First-principles data

PBEsol gives BaMo2O4 in Imma a crystallographic density D_x of 6.904 g/cc, a nearest-neighbor distance averaged over all atoms of 2.163 Å, an a-axis lattice constant of 7.080 Å, a b-axis lattice constant of 7.082 Å, a unit-cell parameter c of 7.545 Å and a mean bond length between the Ba site and its 4 nearest neighbours of 2.477 Å.